Simulation summary

LDA gives a vdW bilayer of GaSe with zero twist angle and AbbA BccB stacking (+2% in-plane biaxial strain, sites labeled bottom to top, uppercase for anions and lowercase for cations) (remark: not checked against measurements) a VB edge position relative to E_vac on the upper side of -5.534 eV and a conduction-band minimum (CBM) measured from the upper-surface vacuum level of -4.423 eV.
harmonic transition-state theory on optB88-vdW//rev-vdW-DF2 predicts that the reaction SiCl* + H* → HCl* + Si* on Ni-terminated δ-Ni2Si(100) (axes b < a < c) precovered with 15.3 Si per nm² (supercell area of 1.05 nm²) (remark: the same calculation in rev-vdW-DF2 missed its lab check on clean surfaces' barriers; the surface itself rearranges; the barrier may be too high, as the path starts above the reactants' lowest state) has a log₁₀(k_1/s⁻¹), forward step, per site with θ = 1 for each adsorbed reactant, T = 200 °C of -5.2, a log₁₀(k_1/s⁻¹), forward step, per site with θ = 1 for each adsorbed reactant, T = 300 °C of -1.9 and a log₁₀(k_1/s⁻¹), forward step, per site with θ = 1 for each adsorbed reactant, T = 400 °C of 0.4.
PBEsol on r2SCAN geometries gives Zn migration by the interstitial mechanism in TaB2 in P6/mmm (remark: not checked against measurements) an E_m (3D) of 3.81 eV, a formation energy of the highest transition state for Zn migration, referenced to bulk Zn of 11.40 eV, a relative energy of the true interstitial configuration, referenced to the most stable configuration with the atom on a host site of 3.55 eV and an E_m for the direct interstitial mechanism, solute never residing on a host site of 0.26 eV.
HSE06 ΔSCF on r2SCAN geometries gives a nearest-neighbor Hf_Y–Zr_Y pair in cubic Y₂O₃ in Ia-3 (charge 0, on the Y site with 6 O at 2.25 to 2.33 Å, atom: O with 1 Hf at 2.02 Å and 2 Y at 2.24 to 2.31 Å, 2.0 Å from the defect) (remark: such values missed their lab check) an O 1s core-level shift relative to the perfect crystal of -0.17 eV.
a mean-field microkinetic model on r2SCAN+rVV10//rev-vdW-DF2 (worse than guessing on published processes) predicts that thermal ALD of Ni2Al3 on Al-terminated Ni2Al3(10-11) from NiCp2, then Al(CH3)3 (doses: 10 Pa for 2 s then 100 Pa for 10 s, with 5 s purges) (remark: this model missed its lab check; the model has no sink for the precursor's carbon, so any that stays limits growth; no growth of Ni2Al3, with solid C favoured; that may be false, as this functional puts deposition too far uphill; the co-reactant alone keeps depositing its own metal) has a net GPC (Al, 300 °C) of 0.77 atoms/nm² and a net GPC (Ni, 300 °C) of 0.00 atoms/nm².
rev-vdW-DF2 predicts that the band of the Si-O stretch of OH bonded to Hf and Si (mixed with the torsion of OH bonded to Si; 2 modes per cell) at the reacting site after the step O-HfCl3* + H2O → O-HfCl2(OH)* + HCl (earlier: HfCl4 binds at O-H and loses Cl as HCl) on OH-terminated α-cristobalite SiO₂(101) with 4.9 single Si-OH groups per nm² (1.6 nm² surface cell) (remark: not checked against measurements; the product may have lower forms) has an IR intensity per cell with the field normal to the surface of 44 km/mol.
HSE gives Cl on O's site next to interstitial H in monoclinic ZrO2 in P21/c (charge -1, spin 1/2, on the O site with 3 Zr at a mean 2.09 Å, about C1 symmetry, nucleus: Zr with 7 O at 2.05 to 2.28 Å, 3.17 Å from the atom with the most spin) (remark: hardly checked against measurements for such a metal; the orbital term is left out, and may be large; the isotropic part lacks core polarization) a ⁹¹Zr anisotropic hyperfine coupling constant b (A∥ = a + 2b) of -4.39 MHz.
PBEsol on HSE06 geometries predicts that interstitial H (charge -1; 4.4 Å into the amorphous Hf0.5Zr0.5O2 from the SiO2/Hf0.5Zr0.5O2 interface nearest the channel's lower face; nearest its centre are H at 0.0 Å, Hf at 2.0 Å and Hf at 2.1 Å) in a stack of Hf0.5Zr0.5O2/SiO2 on Si(001) (remark: atoms' shifts narrowly missed their lab check; one small model of the interface; includes a wider rearrangement of the stack) has a defect-induced initial-state Zr 3d CLS of a single atom at 3.6 Å from the centre of the defect of -0.05 eV, a defect-induced initial-state O 1s CLS of a single atom at 3.7 Å from the centre of the defect of -0.07 eV and a defect-induced initial-state O 1s CLS of a single atom at 4.0 Å from the centre of the defect of -0.07 eV.
r²SCAN predicts that an O atom (bonded to 2 Ga and 1 Zn; to 2 Ga and 2 Zn without the defect; 3.88 Å from the defect) at an O vacancy (charge 0; the missing O was bonded to 4 Zn; nearest metals Zn at 1.5 Å, Zn at 1.6 Å, Zn at 1.9 Å, Zn at 2.2 Å and Zn at 3.1 Å) in amorphous gallium zinc oxide with an atomic Ga:Zn ratio of 1:2 (remark: such values missed their lab check; a learned potential made the glass) has a ¹⁷O C_Q of -3.94 MHz and a quadrupolar asymmetry parameter η_Q of 0.78.
r2SCAN+rVV10 predicts that layered hexagonal ZnO alloyed with Co (4.17% of the cation sublattice), flat layers imposed (zero external stress, random alloy modelled by one Zn₄₆Co₂O₄₈ SQS) (remark: not checked against measurements; a structure has almost no gap, so the k-mesh may be too coarse) has an energy referenced to the wurtzite polymorph of 107.9 meV per formula unit.
harmonic transition-state theory on optB88-vdW//rev-vdW-DF2 predicts that the reaction cyclo[C(CHCH2)CCCHCH]* → cyclo[C(CHCH)CCCHCH]* + H* on Al-terminated NiAl(100) (remark: the same calculation in rev-vdW-DF2 missed its lab check on barriers) has a log10(k_f/s⁻¹) at 200 °C of 7.7, a log10(k_f/s⁻¹) at 300 °C of 8.7, a log10(k_f/s⁻¹) at 400 °C of 9.4 and a log10(k_rev/s⁻¹) at 300 °C, per site at unit coverages of 4.5.
r²SCAN predicts that an O atom (bonded to 2 Ga and 1 Zn; 3.39 Å from the defect) at interstitial H (charge -1; as a hydroxyl; nearest metals Ga at 2.5 Å, Ga at 2.7 Å, Ga at 3.1 Å, Ga at 3.3 Å and Ga at 3.3 Å) in amorphous gallium zinc oxide with an atomic Ga:Zn ratio of 2:1 (remark: such values missed their lab check; a learned potential made the glass; metals trap two of the electrons; includes a lasting rearrangement of the glass) has a ¹⁷O C_Q of 5.42 MHz and a quadrupolar asymmetry parameter η_Q of 0.74.
PBEsol on rescaled r2SCAN geometries predicts that one additional B atom incorporated in an amorphous Ti₃₅Al₁₅N₅₀ matrix (in one cell, at the most stable site, with nearby atoms N 1.44, Ti 2.06, Al 2.19, Ti 2.19, Ti 2.24, Ti 2.38 Å away, without zero-point energy) (remark: not checked against measurements; a site's energy may be too low, if the glass itself settled; a cell of the glass isn't fully settled; a most stable site has a host atom moved to another place, and a lower one may have been missed; a learned potential made the glass) has an E_sol per atom at the most stable site, α-rhombohedral B reference of -0.58 eV.
r2SCAN+rVV10 gives SiMe3(NMe2) adsorbed on bare β-Si3N4(10-10) (molecularly adsorbed at 0.76 per nm²) (remark: a bond of the surface opens) a deformation energy of the surface of 0.68 eV, a molecular deformation energy on adsorption of 0.50 eV, an adsorbate-surface interaction energy E_int at the adsorbed geometry of -4.25 eV and a nonlocal dispersion contribution to the adsorption energy of -0.53 eV.
RPBE on rescaled r2SCAN geometries predicts that Ar bound to the Ti vacancy in tetragonal titanium aluminum nitride (TiAlN₂) in I4₁/amd (remark: not checked against measurements; the small cell strains the interstitial, raising its energy; the lone vacancy reconstructs, with one Al atom moved from its own site to a site of Ti) has a log₁₀(N_vac/N_host) for a trapped Ar fraction of 0.5 at T = 100 °C of -65.2, a log₁₀(N_vac/N_host) for a trapped Ar fraction of 0.5 at T = 400 °C of -36.1 and a log₁₀(N_vac/N_host) for a trapped Ar fraction of 0.5 at T = 800 °C of -22.6.
r²SCAN predicts that tetragonal magnesium fluoride (MgF₂) in P4₂/mnm (rutile-type, tension parallel to [110] (other stress components fully relaxed)) (remark: not checked against measurements; approximate; only a few wavevectors were tested) has a critical true stress σ_c (phonon instability occurs first) of 13.3 GPa and a tensile engineering strain at first instability of 9.5 %.
r2SCAN+rVV10 gives single Bi atom on unsupported 1H-phase WS₂ monolayer with one substitutional O at an upper-face S site (in its adsorbed configuration, reached from the upper face) (remark: this method missed its lab check) an out-of-plane position relative to the sheet centre plane of 4.14 Å.
HSE predicts that a nearest-neighbor Be_B–Hᵢ pair in cubic BN (charge -1, spin 1/2, about C3v symmetry, nucleus: Be with 1 H at 1.49 Å and 4 N at 1.64 to 1.68 Å, part of the defect, 1.49 Å from the atom with the most spin) (remark: this charge is never the stable one) has a ⁹Be Fermi contact parameter of 2.54 MHz, a ⁹Be dipolar HFC constant A_dip (A∥ = A_iso + 2A_dip) of -1.47 MHz, a beryllium-9 nuclear quadrupole coupling constant (NQCC) of -0.26 MHz, a site spin magnetisation (Voronoi-cell integration) of 0.007 electrons, a s contribution to the site's PAW-sphere spin magnetisation of -0.002 electrons and a p contribution to the site's PAW-sphere spin magnetisation of -0.002 electrons.
HSE06 on r2SCAN geometries gives an In atom (bonded to 6 O; 3.75 Å from the defect) at interstitial H (charge -1; as H on metal; nearest metals Zn at 1.6 Å, In at 1.8 Å, Zn at 2.4 Å, Zn at 2.9 Å and Zn at 3.1 Å) in amorphous indium zinc oxide with an atomic In:Zn ratio of 1:2 (remark: such values missed their lab check, which had only other elements; a learned potential made the glass; usually not the lowest form at this charge; the sign means little, as η is near 1) a ¹¹⁵In quadrupolar coupling constant C_Q of 129 MHz.
rev-vdW-DF2 gives the band of the antisymmetric deformation of CH3 bonded to Al (2 modes per cell) at the reacting site after the step AlHMe2 → AlMe2* + H* on clean Mo(110) (1.1 nm² surface cell) (remark: such values missed their lab check in r2SCAN+rVV10; the product may have lower forms) an intensity-weighted harmonic frequency ΣI_iω_i/ΣI_i of 1386 cm^-1.
HSE06 on r2SCAN+rVV10 geometries gives polar orthorhombic (Pca21) Hf0.5Zr0.5O2 with Be on 3.12% of the cation sites and compensating vacancies on 1.56% of the O sites ((111) film at +2% biaxial strain, one quasi-random Zr16Hf15BeO63 cell, lowest unconstrained path found for polarization reversal in 32 formula units) (remark: the saddle is unconfirmed) a calculated band-gap energy (at the transition state) of 5.57 eV.
binary-encounter-Bethe (BEB) theory on G0W0 levels//ωB97X-D3(BJ) predicts that gaseous Mo(OH)4 (name: tetrahydroxomolybdenum) (remark: not checked against measurements) has a maximum of the total ionization cross section σ_ion(E) for electron collisions of 13.7 Å² and an electron ionization (EI) cross-section peak energy of 88 eV.
LDA gives layered hexagonal (held flat) ZnO with Co on 16.7% of the cation sites (stress-free, one quasi-random Zn40Co8O48 cell) (remark: not checked against measurements) a lattice parameter a of 3.370 Å and a c lattice parameter of 4.387 Å.
PBEsol ΔSCF on r2SCAN+rVV10 geometries predicts that a Cl atom (bonded to Si; one of 4 alike) of intact adsorbed Si2Cl6 on clean (10-10) surface of AlN (surface coverage 1.08 nm⁻²) (remark: its lab check passed, but had no case like this; at best metastable, as a reacted form is lower) has an E_B(Cl 2p3/2) (adsorbate-free surface E_vac = 0, calibrated to one experimental line) of 205.79 eV.